Calculated properties

1. beta-Ga2O3 (C2/m), Br substituting for O, threefold (two octahedral Ga neighbors) O site, charge +1, no free-carrier scattering, 1e20 defects/cm³, averaged over directions: HSE06 (partly with r2SCAN force constants) + T-matrix and Boltzmann transport (remark: the same calculation in r2SCAN missed its lab check on dopants that give free carriers; the defect's scattering is probably a little low) κ_ph at room temperature for a 20 nm phonon-boundary scattering length 4.87 W/m-K, κ_ph at room temperature for a 100 nm phonon-boundary scattering length 7.45 W/m-K, κ_ph at room temperature for a 1000 nm phonon-boundary scattering length 11.1 W/m-K